formula & system & theory & remark & C 1s core-level binding energy (CLBE, from the surface's pre-adsorption vacuum level, aligned to one measured peak) [eV] \\
\hline
SiO$_2$(101) (α-cristobalite, single SiOH: 4.9 nm⁻²) & C atom (in C8H13HfO; bonded to 3 H and O) of the adsorbed product of the step O-H* + Hf(MeCp)2Me(OMe) → O-Hf(MeCp)Me(OMe)* + MeCpH, surface concentration Γ = 0.61 nm⁻² & r²SCAN ΔSCF on r²SCAN+rVV10 geometries & its lab check passed, but had no case like this; the product may have lower forms & 291.92 \\